Crystal  Case  Method  Remark  Result
α-cristobalite SiO2(101) with 4.9 single silanols per nm²  reaction Hf-O-H* + ZrCl4 → Hf-O-ZrCl3* + HCl (next cycle's ligand exchange; following O-H* + HfCl4 → O-HfCl3* + HCl and then O-HfCl3* + H2O → O-HfCl2(OH)* + HCl and then O-HfCl2(OH)* + H2O → O-HfCl(OH)2* + HCl and then O-HfCl(OH)2* + H2O → O-Hf(OH)3* + HCl; the grafted Hf is bonded to one O and one OH of the surface), 1.63 nm² cell  rev-vdW-DF2//r2SCAN+rVV10  not checked against measurements  reaction energy (from the separated reactants to the separated products) -0.38 eV; reaction energy (from the separated reactants to the separated products, at the best site found) -0.55 eV; reaction energy (from the separated reactants to the adsorbed products, before desorption) -0.60 eV; desorption energy of the gaseous product 0.21 eV
amorphous InGaZnO4 (cooled at 270 K/ps)  O atom (neighbours Ga at 1.84 Å (which has 4 O), Zn at 1.94 Å (4 O), In at 2.06 Å (3 O); 2.83 Å from the defect) at an O vacancy holding one H (charge 0; as H on metal; the missing O was bonded to 2 In and 2 Zn; nearest metals Zn at 1.9 Å, In at 2.0 Å, In at 2.5 Å, Zn at 2.8 Å and In at 3.5 Å)  r2SCAN  not checked against measurements; a learned potential made the glass; this form is never the stable one in HSE06  isotropic ¹⁷O hyperfine coupling -50.7 MHz; principal ¹⁷O hyperfine value (smallest in size) -36.4 MHz; principal ¹⁷O hyperfine value (middle in size) -37.3 MHz; principal ¹⁷O hyperfine value (largest in size) -78.4 MHz